Calculations on S in place of one Si atom 2.6 Å below the Si/Ti-terminated Ti5Si3(0001) surface with rev-vdW-DF2 (remark: this method missed its lab check on pure metals; reference state: not fully relaxed) yield an E_seg (vs. equivalent site 5.1 Å deep, negative when this site is preferred) of -0.02 eV.